crystal  case  method  remark  result
amorphous In-Ga-Zn oxide (In:Ga:Zn = 10:1:1)  O atom (neighbours In at 2.11 Å (which has 5 O), In at 2.20 Å (5 O), In at 2.21 Å (5 O), In at 2.30 Å (4 O); 2.7 Å from the defect) at an O vacancy (charge 0; the missing O was bonded to 4 In; nearest metals In at 1.5 Å, In at 1.9 Å, In at 2.4 Å, In at 2.6 Å and In at 3.7 Å)  r²SCAN  such values missed their lab check; a learned potential made the glass; includes a lasting rearrangement of the glass  nuclear quadrupole coupling constant C_Q of ¹⁷O 3.29 MHz; EFG tensor asymmetry 0.57
Al(iPr-amd) adsorbed on Al/Cu-terminated η2-CuAl(001) (axes b < c < a)  iPr-amd: N,N'-diisopropylacetamidinate  rev-vdW-DF2  -  q_Bader(ads) -0.12 e; work-function difference between the surface with and without the adsorbate, one adsorbate per 1.48 nm² -0.97 eV; highest harmonic vibrational frequency of the adsorbate 3056 cm-1